Computed values

At the r²SCAN level, NaZnInF4 (space group P21/m) shows a mean electron effective mass of 0.87 m_e.
At the r2SCAN+rVV10 level, PdSO4 (space group Cc) shows a mean electron effective mass of 1.30 m_e.
According to r²SCAN, YScPdCu (space group F-43m) has a permittivity at 633 nm (ε1) of -5.5 and a permittivity at 633 nm (ε2) of 8.8.
According to r2SCAN+rVV10, Sr2AuGaP (space group P21/m) has a reflectance (450 nm) of 42 %, a reflectance (550 nm) of 33 %, a reflectance (633 nm) of 31 % and a reflectance (650 nm) of 33 %.